First-principles data

Task: estimate the r2SCAN+rVV10 result for Zn2CdTe3 (Cc).
Answer: mean atomic volume 30.1 Å³ per atom

Task: estimate the r2SCAN result for a ZnCa2LiN(221) slab (P4/mmm).
Answer: surface energy σ 0.45 J m-2

Task: estimate the r2SCAN+rVV10 result for Bi14SnTcAs8S12 (P3m1).
Answer: bulk modulus K 41 GPa

Task: estimate the r2SCAN+rVV10 result for the (010) surface of Nb5V7O30 (P2) (against: Si).
Answer: ionization potential (semilocal DFT) 8.93 eV and electron affinity (semilocal DFT) 7.06 eV

Q: What does r2SCAN give for the (11-2) surface of Cu2MgSiSe3S (Cm)?
A: The surface energy σ is 0.50 J m-2.

Task: estimate the r2SCAN+rVV10 result for WBe3N4 (P-43m).
Answer: theoretical bandgap 3.60 eV

Task: estimate the r2SCAN result for Al3GaCo4 (Im-3m).
Answer: mean atomic volume 11.4 Å³ per atom

Q: What does r2SCAN give for KTi6O4N4 (P21/m)?
A: The theoretical bandgap is 0.00 eV.